Task: estimate the r2SCAN result for K2Mg3Mo6O16 (P-3m1).
Answer: atomic volume 13 Å^3/atom

Task: estimate the r2SCAN result for TcMo3Sc17O36 (P1, no. 1).
Answer: atomic volume 11 Å^3/atom

Task: estimate the r2SCAN+U result for Ni3Na2O7 (P-1, no. 2).
Answer: atomic volume 11 Å^3/atom

Task: estimate the r2SCAN+U result for Cr4Sb2O9 (C2/c, no. 15).
Answer: atomic volume 12 Å^3/atom